{"formula": "monoclinic MnFe4Pt2Pd3", "sg": "Pm", "xc": "DFT (PBE)", "density [g/cm³]": 11.61, "mean distance to the nearest neighbour [Å]": 2.668, "lattice constant a [Å]": 6.643, "lattice constant b [Å]": 2.758, "lattice constant c [Å]": 7.943, "β of the conventional cell [°]": 103.9}